| Compound | Symmetry | Functional | Energy relative to the P63/m structure [meV/atom] |
|---|---|---|---|
| willemite-II Si3N4 | I-43d, no. 220 | non-SCC DFTB (tight binding) | 18.68 |